{"formula": "cubic diamond (carbon)", "case": "B_C–B_C pair, charge -1, spin 1/2, about D3d symmetry, nucleus: C with 4 C at 1.54 Å, 4.95 Å from the atom with the most spin, mean of 6 alike", "xc": "HSE06", "smallest-magnitude principal component of the carbon-13 HFC tensor [MHz]": 1.18, "intermediate-magnitude principal value of the ¹³C hyperfine tensor [MHz]": 1.27, "principal ¹³C hyperfine coupling constant of largest magnitude [MHz]": 2.82, "core-polarization contribution to the ¹³C isotropic hyperfine coupling constant [MHz]": -0.47}